DFT results

r²SCAN run on Mo₅SiP₂ (space group Immm) finished: optical dielectric constant (real part, 633 nm) = 7.1, Im(ε) at 633 nm = 23
r²SCAN run on Al₁₅Ir₇Ti₈ (space group Imm2) (remark: metallic, and in good metals electrons carry most of the heat) finished: bulk/shear modulus ratio = 1.75, speed of sound (longitudinal) = 6.27 km/s, transverse sound velocity = 3.57 km/s, Debye sound velocity vD = 3.97 km/s, ΘD = 478 K, amorphous limit of the lattice thermal conductivity = 1.2 W/(m·K)
r²SCAN run on Mn₂MgSe₄ (space group Fd3̄m) finished: shortest Mg–Se bond length = 2.55 Å, shortest Mn–Se bond length = 2.60 Å
r²SCAN run on fluorite CdF₂ finished: electron effective mass for density of states calculations = 0.41 m_0, effective conduction band density of states (300 K) = 6.5e+18 cm⁻³, hole effective mass = 3.0 m_0, mh* (DOS) = 11 m_0, effective density of states in the valence band at 300 K = 9.1e+20 cm⁻³, energy offset between the first and second valence bands = 0.00 eV
r²SCAN run on InAu₂Ag₂ (space group C2/c) finished: ⟨q_Bader⟩(Ag) = 0.08 e, ⟨q_Bader⟩(Au) = -0.45 e, ⟨q_Bader⟩(In) = 0.73 e
r²SCAN run on ordered MgIn₀.₅Ga₂.₅ (space group Pbam) finished: C_abs/V of a small sphere in water (400–700 nm) = 4.1 μm²/μm³, C_abs/V of a small sphere in water (700–1350 nm) = 0.80 μm²/μm³
r²SCAN run on NiGe (space group P4/nmm) finished: ⟨q_Bader⟩(Ni) = -0.12 e, ⟨q_Bader⟩(Ge) = 0.12 e
r²SCAN run on AcCe₅N₆ (space group C2/m) finished: N(EF) including spin-orbit coupling = 0.90 per eV per atom
HSE06 run on Hg₃CuRb₄F₁₂ (space group I4/mmm) finished: computed Eg (with SOC) = 2.75 eV
r2SCAN+U run on cobalt yellow (K₃CoN₆O₁₂) finished: mean K Bader volume = 19.3 Å³, mean Co Bader volume = 7.8 Å³, mean N Bader volume = 6.8 Å³, mean O Bader volume = 14.9 Å³
r²SCAN run on Mn₅Mo₂SiB₂ (space group P4/mbm) finished: number of electrons in occupied 4d states per Mo atom = 5.3, occupied Mo 4d band center relative to the Fermi level = -2.81 eV, number of electrons in occupied 3d states per Mn atom = 5.8, occupied Mn 3d band center relative to the Fermi level = -2.68 eV, number of electrons in occupied 3p states per Si atom = 3.1, occupied Si 3p band center relative to the Fermi level = -4.32 eV
r2SCAN+rVV10 run on Sr2PtBiN (space group P4/mmm) finished: reflectivity at 450 nm = 49 %, reflectivity at 550 nm = 51 %, reflectivity at 633 nm = 48 %, reflectivity at 650 nm = 48 %
r2SCAN+rVV10 run on ordered Mg₀.₅Cd₀.₅Se (space group Pmn2₁) finished: enthalpy of formation = -1.02 eV atom⁻¹
r²SCAN run on TiTaMnRh (space group P4mm) finished: mean imaginary dielectric constant ε₂ due to interband transitions at wavelengths of 800 to 2500 nm = 35
r²SCAN run on ordered Hf₀.₂Ti₀.₈In (space group P4/mmm) finished: Hf 5d partial density of states at the Fermi level per eV per Hf atom = 0.81, Ti 3d partial density of states at the Fermi level per eV per Ti atom = 0.81, In 5s partial density of states at the Fermi level per eV per In atom = 0.009, In 5p partial density of states at the Fermi level per eV per In atom = 0.13
r²SCAN run on Ta2Ru6C (space group Fm-3m) finished: plasma energy = 5.09 eV, square root of the mean-square Fermi velocity = 5.41 ×10⁵ m/s, ρ·λ = 11.2 ×10⁻¹⁶ Ω m²
r2SCAN+rVV10 run on CoSCl (space group C2/m) finished: convex hull distance ΔE_hull = 71 meV/atom, cohesive energy per atom = 3.84 eV atom⁻¹, mass density = 4.00 g/cc
r²SCAN run on AuPdZr₂ (space group Pmc2₁) finished: plasma energy = 2.54 eV, square root of the mean-square Fermi velocity = 2.31 ×10⁵ m/s, ρ·λ = 19.5 ×10⁻¹⁶ Ω m², smallest principal plasma frequency = 2.43 eV, largest principal value of ωp = 2.60 eV, electrical resistivity times electron mean free path (ρ·λ) for transport along the best axis = 17.2 ×10⁻¹⁶ Ω m²
r²SCAN run on Ga₂Au₅Ag (space group Immm) finished: plasma energy = 6.89 eV, square root of the mean-square Fermi velocity = 10.5 ×10⁵ m/s, ρ·λ = 11.5 ×10⁻¹⁶ Ω m², smallest principal plasma frequency = 6.09 eV, largest principal value of ωp = 7.38 eV, electrical resistivity times electron mean free path (ρ·λ) for transport along the best axis = 10.0 ×10⁻¹⁶ Ω m²
r²SCAN run on K3Pm2SmO6 (space group C2/m) finished: electron band mass = 0.70 m_0
r²SCAN run on CrTi2Te4 (space group C2/m) finished: C46 = 1.2 GPa
r2SCAN with spin–orbit coupling run on C₁₃H₁₀Cl₂N₂PdS (space group P1̄) finished: r2SCAN Eg w/ SOC = 1.62 eV
r²SCAN run on LaPd5As2 (space group Immm) finished: mean La Bader volume = 21.6 Å³, mean Pd Bader volume = 17.8 Å³, mean As Bader volume = 16.6 Å³
HSE06 run on Na5CuO2(CO3) (space group Pmm2) finished: computed bandgap = 3.25 eV
r²SCAN run on SrCaGeS4 (space group P21/m) finished: electron effective mass for density of states calculations = 1.1 m_0, effective conduction band density of states (300 K) = 2.8e+19 cm⁻³, spacing of the two lowest CBs = 0.06 eV, hole effective mass = 0.96 m_0, mh* (DOS) = 1.4 m_0, effective density of states in the valence band at 300 K = 4.3e+19 cm⁻³
r²SCAN run on CrB (space group Cmcm) finished: closest B–B contact distance = 1.77 Å, shortest Cr–B bond length = 2.15 Å
r²SCAN run on Bi₂AuPd₅ (space group Pmma) finished: Pd 4d partial density of states at the Fermi level per eV per Pd atom = 0.30, Au 5d partial density of states at the Fermi level per eV per Au atom = 0.072, Bi 6s partial density of states at the Fermi level per eV per Bi atom = 0.048, Bi 6p partial density of states at the Fermi level per eV per Bi atom = 0.43
r²SCAN run on BiSr₂RbO₅ (space group Immm) finished: computed bandgap = 1.81 eV
r²SCAN run on SnGaPt₄Sc₂ (space group Amm2) finished: C_abs/V of a small sphere in water (400–700 nm) = 15 μm²/μm³, C_abs/V of a small sphere in water (700–1350 nm) = 5.0 μm²/μm³
r²SCAN run on SnCdF₆ (space group R3̄) finished: electron effective mass for density of states calculations = 0.53 m_0, effective conduction band density of states (300 K) = 9.7e+18 cm⁻³, hole effective mass = 4.4 m_0, mh* (DOS) = 18 m_0, effective density of states in the valence band at 300 K = 2e+21 cm⁻³, energy offset between the first and second valence bands = 0.00 eV
r²SCAN run on KZn₂BO₃Br₂ (space group R32) finished: electron band mass = 0.45 m_0
r²SCAN run on SrFeGe2 (space group P21/m) finished: enthalpy of formation = -0.32 eV atom⁻¹